Calculated properties

HSE06 on r2SCAN geometries predicts that a Ga atom (bonded to 4 O; 3.37 Å from the defect) at interstitial H (charge -1; as a hydroxyl; nearest metals Zn at 2.3 Å, In at 2.5 Å, In at 2.6 Å, In at 2.7 Å and In at 2.9 Å) in a-InGaZnO4 (cooling rate 270 K/ps) (remark: such values missed their lab check; a learned potential made the glass; metals trap two of the electrons, and in HSE06 such forms are almost never as stable as charge +1) has a C_Q(⁷¹Ga) of 12.6 MHz.